DFT results

[r2SCAN+rVV10 with HSE06 band edges] zinc oxide (11-20) (P63mc)/silicon (110) (Fd-3m) stack, fit 4: valence band offset E_v(ZnO) − E_v(Si) = -2.30 eV, conduction band offset E_c(ZnO) − E_c(Si) = -0.890 eV; vs measured: the interface of ZnO with Si: valence band offset = 3.37 eV (Si's edge is the higher, film, B-doped hydrogenated microcrystalline Si on Al-doped ZnO, corrected for band bending, hard X-ray photoelectron spectroscopy)
[r2SCAN+rVV10 with HSE06 band edges] molybdenum ditelluride (0001) (P63/mmc)/MgPdF6 (0001) (R-3) stack: valence band offset E_v(MoTe2) − E_v(MgPdF6) = 3.19 eV, conduction band offset E_c(MoTe2) − E_c(MgPdF6) = 0.158 eV